compound & space group & case & method & remark & result & observed \\
\hline
2H-tungsten disulphide & P63/mmc & - & r2SCAN+D3(BJ) & doubtful: two programs disagree under rev-vdW-DF2 & isotopically pure lattice thermal conductivity κ_pure at 300 K, averaged over x, y and z 177.3 W/m·K & - \\
HfZr2TiO8 & I-42m & (001) in-plane biaxial strain of +1% & PBEsol+DMFT & - & largest screened d-shell local moment in the paramagnetic phase 0.000 Bohr magnetons; largest equal-time local magnetic moment of any d shell 1.184 Bohr magnetons & - \\
YRhAgZn & F-43m & - & OFR2 & - & atomic volume 17.6 Å³ per atom & - \\
HfZrTi2As2 & I4mm & - & r²SCAN & - & E_f -1.06 eV per atom & - \\
TaWMo2As4 & Pmm2 & - & PET-MAD-S 1.6 (machine-learned potential) & - & K_0 179 GPa & - \\
TiS3 (titanium trisulphide) & P21/m & - & HSE06+D3 & - & calculated energy band gap 1.05 eV & band gap 1.3 eV \\
Ni5Ge & Cmmm & - & PBEsol & - & E_f -0.20 eV per atom & - \\
NaTl4Br3I2 & C2/m & - & PET-MAD-S 1.6 (machine-learned potential) & - & Hill shear modulus 6.88 GPa; VRH Young's modulus 17.76 GPa; Poisson's ratio (Voigt–Reuss–Hill average) 0.291; isotropic aggregate V_P 1.999 km s⁻¹; v_t (polycrystal) 1.086 km s⁻¹; Debye temperature from elastic constants 107.3 K & - \\